First-principles data

[transition-state theory on optB88-vdW//r2SCAN+rVV10] bare Pnma-NiSi(010) (b < a, c), reaction [C4H9S]* + MoCl5 → Cl* + [C4H9S]MoCl4 at a full inhibitor layer of butanethiol (bound by BuSH → C4H9S* + H*; 4.4 per nm²), 1.13 nm² supercell, gas pressure 10 Pa (remark: not checked against measurements; each molecule is taken to wait as the bound ion; other bonds change too; the slab has a lower form; with estimated vibrations): −k_B d ln k_des/d(1/T) of the gaseous product at 400 °C = 1.44 eV, log10 of the desorption rate constant of the gaseous product in s⁻¹ at 400 °C = 8.6
[transition-state theory on r2SCAN+rVV10] amorphous Si₃N₄ with surface densities of 4.3 NH₂ and 4.3 NH per nm², reaction [C2H5S2]* + Ru(tmm)(CO)3 → [C2H5S2]Ru(tmm)(CO)2* + CO (Ru(tmm)(CO)3 = tricarbonyl(trimethylenemethane)ruthenium) at a full inhibitor layer of 1,2-ethanedithiol (bound by ethanedithiol + NH2* → C2H5S2* + NH3; 3.4 per nm²), 1.16 nm² supercell, gas pressure 10 Pa (remark: not checked against measurements; its edge-sharing tetrahedra may be unusually reactive; one patch of a glass that a learned potential made; the reference layer relaxed to a lower form; the slab has a lower form; with estimated vibrations): −k_B d ln k_des/d(1/T) of the gaseous product at 250 °C = 0.13 eV, log10 A (s⁻¹) for desorption of the gaseous product at 250 °C = 14.2, log10 of the desorption rate constant of the gaseous product in s⁻¹ at 250 °C = 13.0
[transition-state theory on rev-vdW-DF2//r2SCAN+rVV10] bare Mo(110), reaction C5H13O2Si* + H2 → C5H14O2Si + H* at a full inhibitor layer of trimethoxy(propyl)silane (bound by Si(nPr)(OMe)3 → SiC5H13O2* + CH2O* + ½ H2; 2.0 per nm²), 1.54 nm² cell, gas at 10 Pa (remark: r2SCAN+rVV10 missed its lab check on layers' densities and losses; with estimated vibrations): −k_B d ln k_des/d(1/T) of the gaseous product at 250 °C = 1.45 eV, log10 of the desorption rate constant of the gaseous product in s⁻¹ at 250 °C = 7.2
[transition-state theory on rev-vdW-DF2//r2SCAN+rVV10] hydroxylated monoclinic ZrO2(-111), with 4.5 bridging OH per nm², carrying the product of O-H* + MoCp2H2 → O-MoH2(C5H5)* + CpH, reaction MoH2(C5H5)* + H2 → MoH3* + CpH, 1.33 nm² supercell, gas pressure 10 Pa (remark: not checked against measurements): −k_B d ln k_des/d(1/T) of the gaseous product at 250 °C = 1.40 eV, log10 of the desorption rate constant of the gaseous product in s⁻¹ at 250 °C = 4.6
[transition-state theory on rev-vdW-DF2//r2SCAN+rVV10] amorphous Al2O3 with 7.2 OH per nm², carrying the product of O-H* + MoCp2H2 → O-MoH2(C5H5)* + CpH, reaction MoH2(C5H5)* + H2 → MoH3* + CpH, 1.11 nm² supercell, gas pressure 10 Pa (remark: not checked against measurements; one patch of a glass that a learned potential made; the slab has a lower form): −k_B d ln k_des/d(1/T) of the gaseous product at 250 °C = 2.60 eV, log10 of the desorption rate constant of the gaseous product in s⁻¹ at 250 °C = -6.4
[transition-state theory on optB88-vdW//r2SCAN+rVV10] GaN(0001) slab in which three of every four top gallium atoms carry OH and the fourth carries H₂O, reaction O-H* + HfCl4 → O-HfCl3* + HCl, 1.05 nm² supercell, gas pressure 10 Pa (remark: not checked against measurements; other bonds change too; the polar slab has an unscreened field; the slab has a lower form): −k_B d ln k_des/d(1/T) of the gaseous product at 250 °C = 0.31 eV, log10 of the desorption rate constant of the gaseous product in s⁻¹ at 250 °C = 11.5
[transition-state theory on r2SCAN+rVV10] clean Cu(111), reaction C5H7N2* + H2 → IMe + H* at a full inhibitor layer of 1,3-dimethylimidazol-2-ylidene (bound by IMe → C5H7N2* + ½ H2; 3.4 per nm²), 1.48 nm² supercell, gas pressure 10 Pa (remark: this method missed its lab check on layers' densities and losses): −k_B d ln k_des/d(1/T) of the gaseous product at 250 °C = 1.26 eV, log10 A (s⁻¹) for desorption of the gaseous product at 250 °C = 18.2, log10 of the desorption rate constant of the gaseous product in s⁻¹ at 250 °C = 6.1
[transition-state theory on r2SCAN+rVV10] amorphous WO3 with 4.1 OH per nm² (a model of tungsten's native oxide), carrying the product of MoO2(acac)2 → MoO2(acac)* + acac*, reaction MoO2(acac)* + H2 → MoHO2* + Hacac, 1.46 nm² supercell, gas pressure 10 Pa (remark: not checked against measurements; a structure isn't fully relaxed; one patch of a glass that a learned potential made; the precursor's own reaction is doubtful): −k_B d ln k_des/d(1/T) of the gaseous product at 250 °C = 0.55 eV, log10 A (s⁻¹) for desorption of the gaseous product at 250 °C = 18.3, log10 of the desorption rate constant of the gaseous product in s⁻¹ at 250 °C = 13.0
[transition-state theory on r2SCAN+rVV10] amorphous SiO₂ film surface with an areal OH density of 4.1/nm², reaction O-H* + Ru(acac)2(CO)2 → O-Ru(acac)(CO)2* + Hacac (Ru(acac)2(CO)2 = bis(acetylacetonato)dicarbonylruthenium) at a full inhibitor layer of bis(dimethylamino)dimethylsilane (bound by SiMe2(NMe2)2 + H* → SiC4H12N* + C2H7N; 2.1 per nm²), 1.45 nm² supercell, gas pressure 10 Pa (remark: not checked against measurements; one patch of a glass that a learned potential made; the slab has a lower form; with estimated vibrations): −k_B d ln k_des/d(1/T) of the gaseous product at 250 °C = 1.08 eV, log10 A (s⁻¹) for desorption of the gaseous product at 250 °C = 18.9, log10 of the desorption rate constant of the gaseous product in s⁻¹ at 250 °C = 8.5
[transition-state theory on optB88-vdW//r2SCAN+rVV10] amorphous TiO₂ with 4.1 OH per nm² after the reaction O-H* + MoCp2H2 → O-MoH(C₅H₅)₂* + H₂, reaction MoH(C5H5)2* + H2 → MoH2(C5H5)2* + H* (with that H on an atom that held the fragment, and then MoC10H12 leaves to the gas), 1.46 nm² supercell, gas pressure 10 Pa (remark: not checked against measurements; one patch of a glass that a learned potential made; with estimated vibrations): −k_B d ln k_des/d(1/T) of the gaseous product at 250 °C = 1.29 eV, log10 of the desorption rate constant of the gaseous product in s⁻¹ at 250 °C = 5.7
[transition-state theory on HSE06-D3(BJ)//r2SCAN+rVV10] 4H-SiC(0001), with one OH on each top Si atom, reaction Mo(PhEt)2 → Mo(PhEt)* + PhEt (Mo(PhEt)2 = bis(ethylbenzene)molybdenum), 0.98 nm² cell, gas at 10 Pa (remark: not checked against measurements; its electronic state is in doubt; on the hexagonally stacked one of this polytype's two terraces; the path was followed in a higher electronic state): −k_B d ln k_des/d(1/T) of the gaseous product at 250 °C = 0.63 eV, log10 of the desorption rate constant of the gaseous product in s⁻¹ at 250 °C = 11.2
[transition-state theory on r2SCAN+rVV10] hydroxylated rutile-type SnO₂(110) with 4.7 μ1-OH and 4.7 μ2-OH per nm², reaction O-H* + Ru(EtCp)2 → O-Ru(EtCp)* + EtCpH (Ru(EtCp)2 = bis(ethylcyclopentadienyl)ruthenium) at a full inhibitor layer of (dimethylamino)trimethylsilane (bound by SiMe3(NMe2) + H* → SiC3H9* + C2H7N; 2.3 per nm²), less one molecule per cell,, 1.29 nm² supercell, gas pressure 10 Pa (remark: not checked against measurements; sensitive to the slab's thickness; with estimated vibrations): −k_B d ln k_des/d(1/T) of the gaseous product at 250 °C = 1.58 eV, log10 A (s⁻¹) for desorption of the gaseous product at 250 °C = 17.3, log10 of the desorption rate constant of the gaseous product in s⁻¹ at 250 °C = 2.1
[transition-state theory on optB88-vdW//r2SCAN+rVV10] amorphous MoO3 with 4.1 OH per nm² (a model of molybdenum's native oxide), carrying the product of O-H* + Ru(tmm)(CO)3 → O-Ru(CO)3(tmm·H)*, reaction Ru(CO)3(tmm·H)* + H2 → Ru(CO)2(tmm·H)(H2)* + CO, 1.46 nm² cell, gas at 10 Pa (remark: not checked against measurements; one patch of a glass that a learned potential made; with estimated vibrations): −k_B d ln k_des/d(1/T) of the gaseous product at 250 °C = 0.27 eV, log10 of the desorption rate constant of the gaseous product in s⁻¹ at 250 °C = 11.1
[transition-state theory on rev-vdW-DF2//r2SCAN+rVV10] amorphous HfO₂ film surface with an areal OH density of 6.7/nm², reaction C2H5* + H2O → C2H6O + H* at a full inhibitor layer of iodoethane (bound by EtI → C2H5* + I*; 1.7 per nm²), 1.19 nm² supercell, gas pressure 10 Pa (remark: r2SCAN+rVV10 missed its lab check on layers' densities and losses; one patch of a glass that a learned potential made; other bonds change too): −k_B d ln k_des/d(1/T) of the gaseous product at 250 °C = 0.77 eV, log10 of the desorption rate constant of the gaseous product in s⁻¹ at 250 °C = 10.0
[transition-state theory on r2SCAN+rVV10] hydrogen-passivated Si₀.₅Ge₀.₅(100)-(2×1) surface with a single H on every dimer atom, reaction Ge-H* + MoOCl4 → Ge-MoOCl3* + HCl, 1.22 nm² supercell, gas pressure 10 Pa (remark: not checked against measurements; one random arrangement of the alloy; with estimated vibrations): −k_B d ln k_des/d(1/T) of the gaseous product at 250 °C = 0.17 eV, log10 A (s⁻¹) for desorption of the gaseous product at 250 °C = 13.9, log10 of the desorption rate constant of the gaseous product in s⁻¹ at 250 °C = 12.3
[transition-state theory on HSE06-D3(BJ)//r2SCAN+rVV10] amorphous Ta₂O₅ with 4.7 OH per nm² after the reaction O-H* + MoCp2H2 → O-MoH(C₅H₅)₂* + H₂, reaction MoH(C5H5)2* + H2 → MoH2(C5H5)2* + H* (with that H on an atom that held the fragment, and then MoC10H12 leaves to the gas), 1.27 nm² supercell, gas pressure 10 Pa (remark: not checked against measurements; one patch of a glass that a learned potential made; the precursor's own reaction is doubtful; the slab has a lower form): −k_B d ln k_des/d(1/T) of the gaseous product at 250 °C = 1.47 eV, log10 of the desorption rate constant of the gaseous product in s⁻¹ at 250 °C = 4.3
[transition-state theory on r2SCAN+rVV10] non-crystalline RuO₂ skin on Ru(0001) carrying 3.8 OH groups per nm² (native oxide of ruthenium, modelled), reaction O-H* + Ti(NMe2)4 → O-Ti(NMe2)3* + HNMe2 (Ti(NMe2)4 = tetrakis(dimethylamido)titanium), 1.57 nm² supercell, gas pressure 10 Pa (remark: not checked against measurements; its electronic state is in doubt; one patch of a glass that a learned potential made): −k_B d ln k_des/d(1/T) of the gaseous product at 250 °C = 1.03 eV, log10 A (s⁻¹) for desorption of the gaseous product at 250 °C = 19.1, log10 of the desorption rate constant of the gaseous product in s⁻¹ at 250 °C = 9.1
[transition-state theory on rev-vdW-DF2//r2SCAN+rVV10] bare Pt(111), reaction C4H7O* → C4H6O + H* at a full inhibitor layer of butanal (bound by butanal → C4H7O* + ½ H2; 5.4 per nm²), 1.67 nm² cell (remark: r2SCAN+rVV10 missed its lab check on layers' densities and losses; other bonds change too; the reference surface relaxed to a lower form): −k_B d ln k_des/d(1/T) of the gaseous product at 250 °C = 1.44 eV, log10 of the desorption rate constant of the gaseous product in s⁻¹ at 250 °C = 5.8
[transition-state theory on rev-vdW-DF2//r2SCAN+rVV10] bare Ru(0001), reaction CH3O3S* + H2O → MeSO3H + OH* at a full inhibitor layer of methanesulfonic acid (bound by MeSO3H → CH3SO3* + ½ H2; 5.7 per nm²), 1.57 nm² cell, gas at 10 Pa (remark: r2SCAN+rVV10 missed its lab check on layers' densities and losses; the reference surface relaxed to a lower form): −k_B d ln k_des/d(1/T) of the gaseous product at 250 °C = 0.99 eV, log10 of the desorption rate constant of the gaseous product in s⁻¹ at 250 °C = 7.1
[transition-state theory on ωB97M-V//r2SCAN+rVV10] hydroxylated (0001) surface of hexagonal La₂O₃ with 10.0 OH groups per nm², reaction Ru(dmbd)(CO)3 → Ru(dmbd)(CO)2* + CO (Ru(dmbd)(CO)3 = tricarbonyl(2,3-dimethylbutadiene)ruthenium), 1.20 nm² supercell, gas pressure 10 Pa (remark: not checked against measurements; the slab has a lower form; the surface has many forms, and lower ones may exist): −k_B d ln k_des/d(1/T) of the gaseous product at 250 °C = 0.17 eV, log10 of the desorption rate constant of the gaseous product in s⁻¹ at 250 °C = 12.2
[transition-state theory on optB88-vdW//r2SCAN+rVV10] Si(100)-(2×1), with one H on each dimer atom, carrying the product of Si-H* + Ru(dmpd)2 → Si-Ru(dmpd)* + Hdmpd (with further changes of bonds), reaction RuH(dmpd)* + H2 → RuH2* + Hdmpd, 1.18 nm² supercell, gas pressure 10 Pa (remark: not checked against measurements; other bonds change too; the precursor's own reaction is doubtful): −k_B d ln k_des/d(1/T) of the gaseous product at 250 °C = 1.70 eV, log10 of the desorption rate constant of the gaseous product in s⁻¹ at 250 °C = 3.5
[transition-state theory on r2SCAN+rVV10] pristine (100) surface of TiN, reaction C8H17S* + H2 → OctSH + H* at a full inhibitor layer of 1-octanethiol (bound by OctSH → C8H17S* + ½ H2; 5.6 per nm²), 1.78 nm² supercell, gas pressure 10 Pa (remark: this method missed its lab check on layers' densities and losses): −k_B d ln k_des/d(1/T) of the gaseous product at 250 °C = 1.48 eV, log10 A (s⁻¹) for desorption of the gaseous product at 250 °C = 21.0, log10 of the desorption rate constant of the gaseous product in s⁻¹ at 250 °C = 6.8
[transition-state theory on r2SCAN+rVV10] native cobalt oxide, modelled as wurtzite CoO(0001) with 5.7 bridging OH/nm², reaction Ru(tmm)(CO)3 → C7H5O3Ru* + H* (by C-H scission, and then H2O leaves to the gas; Ru(tmm)(CO)3 = tricarbonyl(trimethylenemethane)ruthenium) at a full inhibitor layer of (dimethylamino)trimethylsilane (bound by SiMe3(NMe2) + H* → SiC3H9* + C2H7N; 2.8 per nm²), 1.40 nm² supercell, gas pressure 10 Pa (remark: not checked against measurements; with estimated vibrations): −k_B d ln k_des/d(1/T) of the gaseous product at 250 °C = 1.11 eV, log10 A (s⁻¹) for desorption of the gaseous product at 250 °C = 16.8, log10 of the desorption rate constant of the gaseous product in s⁻¹ at 250 °C = 6.0
[transition-state theory on rev-vdW-DF2//r2SCAN+rVV10] clean W(110), reaction [C3H5O]* + MoCl5 → Cl* + [C3H5O]MoCl4 at a full inhibitor layer of acetone (bound by acetone → C3H5O* + ½ H2; 4.7 per nm²), 1.48 nm² supercell, gas pressure 10 Pa (remark: not checked against measurements; each molecule is taken to wait as the bound ion; with estimated vibrations): −k_B d ln k_des/d(1/T) of the gaseous product at 400 °C = 1.34 eV, log10 of the desorption rate constant of the gaseous product in s⁻¹ at 400 °C = 10.2